Calculated properties

According to r²SCAN+rVV10, a Se vacancy near the interface of amorphous HfO2 on monolayer WSe2 (1.6 Å into the monolayer WSe2 from interface 1, at a site bonded to 3 W) (remark: one site in one model; shallow levels aren't counted) has a lowest-energy charge state when the Fermi level lies at the monolayer WSe2 valence-band edge of 0.00 e and a most stable charge state for EF at the CBM of single-layer WSe2 of -1 e.